First-principles data

Within r²SCAN, the D513 Ni2Al3(11-20) / 7 atomic planes of N-terminated rock-salt TiN(111) / D513 Ni2Al3(11-20) junction (stacking sequence from the bottom, 3:14:3 surface-cell match, coherency strain at most 4.1%, relative azimuthal rotation of close-packed rows between neighbours 17° then 17°) (remark: an idealized interface; a lower structure may exist) is found to have a net Bader charge per unit area of the lower Ni2Al3 of 14.8 e/nm², a σ_Bader(TiN) of -29.6 e/nm² and an areal net Bader charge of the upper Ni2Al3 of 14.8 e/nm².